Calculated properties

MS2 run on Hg3Ru9B2C [P-3m1, #164] (remark: doubtful: it includes the strain energy of another functional's geometry) finished: energy of mixing from Ru3HgC and Ru3HgB in the Pm-3m structure = 0.721 meV/atom
AM05 run on Ru9Hg3BC2 [P-3m1] (remark: doubtful: it includes the strain energy of another functional's geometry) finished: energy of mixing from Ru3HgC and Ru3HgB in the Pm-3m structure = 1.368 meV/atom